Calculated properties

| Compound | Space group | Case | Theory | Remark | Result |
|---|---|---|---|---|---|
| a free-standing (011) film of 8 cation layers cut from monoclinic (P21/c) ZrO2 | - | at -1.5% biaxial strain, bare | r²SCAN+rVV10 | not checked against measurements; the k-mesh can miss a band edge | ionisation energy (mean of both faces) 7.07 eV; electron affinity (mean of both faces) 2.85 eV; theoretical band gap (counting any surface states) 4.2 eV |
| hcp Ru(0001) / 4 atomic planes of fcc Al(111) / hcp Ru(0001) junction | - | bottom-to-top order, ≤2.8% strain, close-packed directions aligned | r2SCAN meta-GGA | an idealized interface | interlayer spacing (between the Al and the upper Ru) 2.05 Å; shortest Al-Ru distance (between the Al and the upper Ru) 2.59 Å |
| alpha-Al2O3 | R-3c | interstitial Co, net spin 0 μB at charge +3 and 1 μB at charge +2, in a metastable form at charge +2 | HSE06 hybrid DFT | such values missed their lab check | relaxation energy (charge +3, from the geometry of charge +2) 1.50 eV; Huang Rhys factor (charge +3, from the geometry of charge +2) 19; effective phonon energy (charge +3, along the +3/+2 configuration coordinate) 74 meV; relaxation energy (charge +2, from the geometry of charge +3) 1.60 eV; Huang Rhys factor (charge +2, from the geometry of charge +3) 20; effective phonon energy (charge +2, along the +3/+2 configuration coordinate) 73 meV |
| tetragonal HfO2 | - | C at an interstitial site (C_{i}) | r²SCAN with HSE06 band edges | a lower state may be missing; a further charge may be stable | highest stable charge 4 e; lowest stable charge 0.00 e |
| an O vacancy with added N near the interface of amorphous Al2O3 on bixbyite In2O3(001) | - | 2.4 Å into the bixbyite In2O3 from interface 1 | HISS | one site in one model; a metastable level in HSE06; the same calculation in HSE06 missed its lab check | transition level above valence band of bixbyite In2O3 (+3/+2) 2.07 eV; transition level above valence band of bixbyite In2O3 (+2/+1) 2.35 eV; transition level above valence band of bixbyite In2O3 (+1/0) 1.77 eV |
| gaseous B(SiH3)2 | - | name: bis(silyl)boron | ωB97M-V//ωB97X-D3(BJ) | - | B 2p share of the orbital emptied by vertical ionization 75 %; H 1s share of the orbital emptied by vertical ionization 15 %; share of the orbital emptied by vertical ionization that lies outside the free atoms' occupied shells 10 %; root-mean-square radius of the orbital emptied by vertical ionization 1.7 Å |
| isolated system of one neutral fluorine atom and one neutral potassium atom | - | head-on impact, CM-frame energies, lowest electronic state obtained | scalar-relativistic CCSD(T) | not checked against measurements | distance of closest approach (at 1000 eV) 0.3661 Å; distance of closest approach (at 3000 eV) 0.2243 Å |
| gas-phase reaction SiH4 + H2O → SiH3(OH) + H2 | - | - | transition-state theory on CCSD(T)//PBE0-D3(BJ) | not checked against measurements; the barrier from the reactants' complex may be much higher | log10 of the rate per molecule in s⁻¹ under 100 Pa of the co-reactant (200 °C) -14.4; log10 of the rate per molecule in s⁻¹ under 100 Pa of the co-reactant (300 °C) -11.2; log10 of the rate per molecule in s⁻¹ under 100 Pa of the co-reactant (400 °C) -8.9 |